Simulation summary

Task: estimate the PBEsol result for an antimony dopant on a silicon site in zinc blende Ge0.5Si0.5 (ordered model, charge +1).
Answer: Sb self-force constant (same in all directions) 11.2 eV/Å²

Task: estimate the HSE06 result for an antimony dopant on a boron site in c-boron arsenide (neutral) (remark: rough, as its electronic state depends on the k-points; rough, as an atom is too loosely held to be harmonic; the force constants are rough).
Answer: minimum principal value of the onsite force-constant tensor Φ_ii of the antimony atom 15.2 eV/Å², Sb self-force constant in the principal direction of intermediate stiffness 17.4 eV/Å² and largest eigenvalue of the on-site force-constant matrix of Sb 17.4 eV/Å²

Q: What does PBEsol give for a substitutional antimony atom in silicon (charge +1)?
A: The Sb self-force constant (same in all directions) is 12.1 eV/Å².

Task: estimate the HSE06 result for an antimony dopant on a boron site in cubic boron nitride (charge +1, 1 unpaired electron) (remark: from a small supercell, whose images affect the defect strongly).
Answer: minimum principal value of the onsite force-constant tensor Φ_ii of the antimony atom 39.4 eV/Å², Sb self-force constant in the principal direction of intermediate stiffness 54.2 eV/Å² and largest eigenvalue of the on-site force-constant matrix of Sb 54.2 eV/Å²

Task: estimate the r²SCAN result for an antimony dopant on a boron site in zinc blende boron phosphide (charge +2).
Answer: Sb self-force constant (same in all directions) 24.0 eV/Å²

Q: What does HSE06 give for an antimony dopant on a phosphorus site in gallium phosphide (neutral)?
A: The Sb self-force constant (same in all directions) is 13.4 eV/Å².

Task: estimate the HSE06 result for an antimony dopant on a silicon site in β-silicon carbide (charge +1) (remark: from a small supercell, whose images affect the defect strongly).
Answer: Sb self-force constant (same in all directions) 30.8 eV/Å²

Q: What does PBEsol give for an antimony dopant on an indium site in rhombohedral indium gallium zinc oxide (R3m, no. 160) (ordered model, charge +2)?
A: The minimum principal value of the onsite force-constant tensor Φ_ii of the antimony atom is 23.6 eV/Å², the Sb self-force constant in the principal direction of intermediate stiffness is 33.8 eV/Å² and the largest eigenvalue of the on-site force-constant matrix of Sb is 34.4 eV/Å².